AcHBrI (R3m), S incorporated on the Br sublattice, on 1 of 7 sublattice sites; MS-B86bl (remark: doubtful: it includes the strain energy of another functional's geometry); ΔE_sub 2.55 eV
Fe5B2Si (I4/mcm), Mn incorporated on the Si sublattice, on 1 of 4 sublattice sites; DFT (PBEsol) (remark: doubtful: it relaxed to a cell whose proportions differ from the given one's by over 8%); electronic DOS in a window of about ±0.4 eV centered on the Fermi energy 0.912 states/eV per atom; spin polarization around the Fermi energy -35.82 %; M_tot per cell 28.26 Bohr magnetons; max. atomic spin moment m_s 1.876 Bohr magnetons
ZrPdIn5 (P4/mmm), Pt substituting for Pd, 1 in 4; PET-OMat-S (machine-learned potential); ΔE_sub -0.05 eV
Sc5As4Se (C2/m), Sb incorporated on the As sublattice (site 2 of 2), on 1 of 12 sublattice sites; MACE-MPA-0 (machine-learned potential); ΔE_sub 1.23 eV
MnRh5Cu2 (I4/mmm), (100)-oriented surface, 7.5 Å thick film; r2SCAN meta-GGA; electron work function 4.83 eV
Hf2Ni2Ga (P4/mbm); HSE06 hybrid DFT; electronic DOS in a window of about ±0.2 eV centered on the Fermi energy 0.455 states/eV per atom
V5Cr4Zn (P4/mmm); DFT (PBEsol); lowest optical phonon frequency at Γ (imaginary shown as negative) 15.88 cm^-1
CuAuB2S4 (P1); DFT (PBEsol); polycrystalline longitudinal sound velocity 4.784 km s⁻¹; polycrystalline shear wave velocity 2.685 km s⁻¹; Debye temperature Θ_D from the average sound velocity 351.0 K
D022 VAl3 (I4/mmm), Ru substituting for Al (site 2 of 2), 1 in 27; HSE12s; electronic DOS in a window of about ±0.4 eV centered on the Fermi energy 0.355 states/eV per atom
Au7Cu2 (P-62m), Zn incorporated on the Au sublattice (12-fold site), on 1 of 21 sublattice sites; HSE06 hybrid DFT (remark: doubtful); electronic DOS in a window of about ±0.4 eV centered on the Fermi energy 0.238 states/eV per atom
TaPt5 (Cmmm); DFT (PBEsol); volume 15.3 Å^3/atom
NbMo5 (C2/m); HSE06 hybrid DFT; electronic DOS in a window of about ±0.4 eV centered on the Fermi energy 0.446 states/eV per atom
KNbO3 (R-3); SevenNet-0 (machine-learned potential); Hill-averaged shear modulus G_H 27.90 GPa; Young's modulus E in the Hill approximation 73.22 GPa; elastic modulus C11 143.7 GPa; elastic modulus C12 70.64 GPa; elastic modulus C13 29.50 GPa; elastic modulus C33 80.24 GPa
OsRuP4 (P2/m), (110)-oriented surface, 7.5 Å thick film; HSEsol+SOC (remark: doubtful: it includes the strain energy of another functional's geometry); γ_surf 2.04 J m-2
Rb2FeSe2O6 (R-3m), Ag incorporated on the Fe sublattice, on 1 of 4 sublattice sites; r2SCAN meta-GGA; M_tot per cell 13 Bohr magnetons; max. atomic spin moment m_s 3.792 Bohr magnetons
Ru2IrSi3 (P4/mmm), (110)-oriented surface, 10.4 Å thick film; r2SCAN meta-GGA; γ_surf 0.88 J m-2
Zn2CdHgTe2Se2 (C2); SevenNet-0+D3(BJ) (machine-learned potential); Hill-averaged shear modulus G_H 11.77 GPa; Young's modulus E in the Hill approximation 32.69 GPa; highest zone-center phonon frequency of the computed cell 189.7 cm^-1; alloy formation enthalpy from the I-42m parent compounds Zn2CdHgSe4 and Zn2CdHgTe4 7.854 meV atom⁻¹; Voigt-Reuss-Hill Poisson ratio ν_VRH 0.389; polycrystalline longitudinal sound velocity 3.219 km s⁻¹
V5MoMn4 (P4/mmm), (101)-oriented surface, 11.3 Å thick film; r2SCAN meta-GGA; average nearest-neighbor distance ⟨d_NN⟩ 2.399 Å; slab thickness between the outermost nuclei 10.57 Å; shortest interatomic distance 2.273 Å
Sn4PtS5Se5 (Cm), 2D form, 1L; r2SCAN+D3(BJ); cleaving energy 0.28 J m-2
NbMoSn4 (I4/mcm), Sb incorporated on the Sn sublattice, on 1 of 16 sublattice sites; HSE06 hybrid DFT; electronic DOS in a window of about ±0.4 eV centered on the Fermi energy 0.432 states/eV per atom
VRh7 (Fm-3m), neutral antisite Rh on the vanadium sublattice, 32-atom simulation cell, Rh-rich chemical potentials; DFT (PBEsol); energy of formation 0.00 eV
NbCoB2 (Pnma), (010)-oriented surface, 4.7 Å thick film; r2SCAN+rVV10; electronic DOS in a window of about ±0.2 eV centered on the Fermi energy 0.746 states/eV per atom
CaMgGe (Pnma), (001)-oriented surface, 16.6 Å thick film; DFT (PBEsol); γ_surf 0.91 J m-2
RbAuTe (P6_3/mmc), K incorporated on the Rb sublattice, on 1 of 8 sublattice sites; BEEF-vdW; ΔE_sub 0.05 eV
In3BiTe4 (I4/mmm), (100)-oriented surface, 6.2 Å thick film; r2SCAN meta-GGA (remark: doubtful); electronic DOS in a window of about ±0.2 eV centered on the Fermi energy 0.376 states/eV per atom
BaAlSnH (P3m1), neutral missing Ba atom, 36 atoms per supercell; r2SCAN meta-GGA; average displacement of first-nearest-neighbor atoms away from the defect site 0.155 Å; maximum atomic displacement in the host lattice 0.158 Å
CaTaAs2 (R-3m), La incorporated on the Ca sublattice, on 1 of 7 sublattice sites; DFT-LDA (remark: doubtful: it includes the strain energy of another functional's geometry); ΔE_sub -0.29 eV
HfTi2N3 (P4/nmm), neutral missing Hf atom, 48 atoms per supercell; DFT (PBEsol); electronic DOS in a window of about ±0.4 eV centered on the Fermi energy 0.354 states/eV per atom
Mg9Si5 (P6_3/m), Zn incorporated on the Si sublattice (site 2 of 3), on 1 of 10 sublattice sites; DFT (PBEsol); electronic DOS in a window of about ±0.4 eV centered on the Fermi energy 0.235 states/eV per atom
Ag3AsSe4 (P-43m); HSE06 hybrid DFT; electronic DOS in a window of about ±0.4 eV centered on the Fermi energy 0.270 states/eV per atom
Pb3O4 (Pbam), (100)-oriented surface, 10.2 Å thick film; DFT-LDA; E_vac − E_VBM 6.60 eV
Sn5Ge5Si2 (P3m1), P incorporated on the Ge sublattice (site 1 of 5), on 1 of 15 sublattice sites; DFT-LDA (remark: doubtful); ΔE_sub 0.26 eV